Simulation summary

crystal & symmetry & system & theory & remark & result \\
\hline
monoclinic hafnium dioxide & - & Mn substituting for Hf (Mn$_{Hf}$), charge -1, spin 2, about C1 symmetry, nucleus: O with 3 Hf at 2.08 to 2.18 Å and 1 Mn at 2.26 Å, 2.26 Å from the atom with the most spin & HSE06 hybrid DFT & - & p-orbital spin population in the atom's PAW sphere 0.029 electrons \\
IrGe$_{4}$ & P3$_{1}$21, no. 152 & DFT-r2SCAN optimised crystal structure & PBEsol + Boltzmann transport with a constant relaxation time & the same calculation in r2SCAN missed its lab check on Hall coefficients for a constant mean free path; so anisotropic that a polycrystal's value can lie far from the mean & initial slope dρ_H/dB of the ordinary Hall resistivity for B ∥ a at 295 K (negative if electron-like) 12.1 ×10⁻¹⁰ m³/C; ordinary weak-field Hall coefficient at 295 K with the field along the c axis (negative for electron-like carriers) 35.1 ×10⁻¹⁰ m³/C; orientationally averaged weak-field ordinary Hall coefficient at 295 K 19.8 ×10⁻¹⁰ m³/C \\
nitrogen diffusion from below toward the W(110) surface & - & 1.8 × 10¹⁴ N atoms/cm², migration from the most favorable site 2.15–4.3 Å deep to the most favorable one no deeper than 2.15 Å & RPBE on rescaled rev-vdW-DF2 geometries & - & energy barrier for the entire pathway, neglecting zero-point vibrational energy 1.02 eV \\
zero-bias MIM junction of FE Hf$_{0.5}$Zr$_{0.5}$O$_{2}$(001) (Pca2_1) with Mo(110) on both sides & - & 8 cation planes thick, ordered alloy, bcc Mo strained to fit the film, abrupt single-domain model, polarization counted from cubic fluorite, with 1/2 O removed and 1/2 N added for each outermost cation at its top interface, polarized away from the top interface & RPBE on r²SCAN+rVV10 geometries & the same calculation in HSE06 missed its lab check & n-type Schottky barrier with polarisation pointing away from the interface 1.34 eV; n-type Schottky barrier with polarisation pointing towards the interface 1.26 eV; E$_{F}$ − E$_{V}$ at the interface that the polarisation points away from 2.82 eV; hole barrier Φ$_{h}$ at the interface with positive bound polarization charge 2.89 eV \\